Compound; System; Functional; Remark; Transition-state energy referenced to the vapour-phase reactant [eV]
reaction MoO2(acac)2* → MoO(acac)2* + O* on Mo(321) precovered with 5.4 CH3 per nm²; 1.67 nm² cell, acac: acetylacetonate; optB88-vdW//rev-vdW-DF2; "the same calculation in rev-vdW-DF2 missed its lab check on clean surfaces' barriers; the barrier may be far too high, as the path may not begin at the reactant's lowest pose; the layer rearranges into a higher form than its reference, and a lower one may exist; the search may have missed a lower arrangement of the layer"; -3.34
the reaction HCOOH* → CHOH* + O* on Ru(10-15) precovered with 1.2 chd per nm²; 1.69 nm² cell, chd: 1,3-cyclohexadiene; r2SCAN+rVV10//rev-vdW-DF2; "the same calculation in rev-vdW-DF2 missed its lab check on clean surfaces' barriers; any barrier to entering the layer is left out"; -0.64